DFT results

DFT (PBEsol) run on CoSi2 in Fm-3m, cubic fluorite, compressed along [100] with the remaining strain components free to relax (remark: past the first instability in r2SCAN) finished: compressive load per unit instantaneous area at 26% axial shortening = 152.1 GPa, compressive load per unit instantaneous area at 28% axial shortening = 177.8 GPa, compressive load per unit instantaneous area at 30% axial shortening = 206.8 GPa
RPBE run on W in Im-3m, [111] compression with full transverse and shear relaxation (remark: past the first instability in r2SCAN) finished: compressive load per unit instantaneous area at 18% axial shortening = 161.0 GPa, compressive load per unit instantaneous area at 20% axial shortening = 193.3 GPa, compressive load per unit instantaneous area at 22% axial shortening = 233.6 GPa, compressive load per unit instantaneous area at 24% axial shortening = 285.2 GPa, compressive load per unit instantaneous area at 26% axial shortening = 348.5 GPa, compressive load per unit instantaneous area at 28% axial shortening = 422.6 GPa
DFT (r2SCAN) run on GaN in P63mc, wurtzite structure, in compression along [10-10], other stresses relaxed finished: compressive load per unit instantaneous area at 0.8% axial shortening = 2.37 GPa, compressive load per unit instantaneous area at 2% axial shortening = 6.01 GPa, compressive load per unit instantaneous area at 4% axial shortening = 12.0 GPa, compressive load per unit instantaneous area at 6% axial shortening = 17.7 GPa, compressive load per unit instantaneous area at 8% axial shortening = 23.2 GPa, compressive load per unit instantaneous area at 10% axial shortening = 28.3 GPa
DFT (r2SCAN) run on InP in F-43m, [110] compression with full transverse and shear relaxation (remark: past the first instability in r2SCAN) finished: compressive load per unit instantaneous area at 14% axial shortening = 17.0 GPa, compressive load per unit instantaneous area at 16% axial shortening = 20.4 GPa, compressive load per unit instantaneous area at 18% axial shortening = 23.1 GPa, compressive load per unit instantaneous area at 19% axial shortening = 23.8 GPa, compressive load per unit instantaneous area at 20% axial shortening = 23.2 GPa, compressive load per unit instantaneous area at 20.5% axial shortening = 22.4 GPa
DFT (PBEsol) run on Ir in Fm-3m, in compression along [110], other stresses relaxed (remark: past the first instability in r2SCAN) finished: compressive load per unit instantaneous area at 12% axial shortening = 130.0 GPa, compressive load per unit instantaneous area at 14% axial shortening = 160.1 GPa, compressive load per unit instantaneous area at 16% axial shortening = 190.0 GPa, compressive load per unit instantaneous area at 17.4% axial shortening = 202.9 GPa, compressive load per unit instantaneous area at 18% axial shortening = 201.4 GPa, compressive load per unit instantaneous area at 18.5% axial shortening = 194.9 GPa